Computed values

Formula	Case	Functional	Remark	Core-level Zr 3d binding-energy shift (relative to the perfect crystal) [eV]
m-ZrO2	Pb replacing Zr (Pb_Zr), charge -2, atom: Zr with 7 O at 1.96 to 2.28 Å, 4.0 Å from the defect	PBEsol ΔSCF on r²SCAN geometries	such values missed their lab check, which had only other elements	-0.59